DFT results

| compound | method | remark | 0 K thermochemical limit for the reaction [eV] |
|---|---|---|---|
| gas-phase dissociative electron attachment e⁻ + SiH(NsBu2) → SiH⁻ + NsBu2 | r2SCAN-D4//ωB97X-D3(BJ) | not checked against measurements | 2.28 |